compound; symmetry; case; method; remark; ionization potential (IP) [eV]
ZnGeN2; P2_1/c, no. 14; (010) facet, 9.6 Å film; DFT-LDA; -; 6.16
Ge2PBr; -; neutral phosphorus antisite on the bromine site (P_Br) in a sheet, under +2% of biaxial strain in its plane, 32-atom cell; PW91; doubtful; 5.42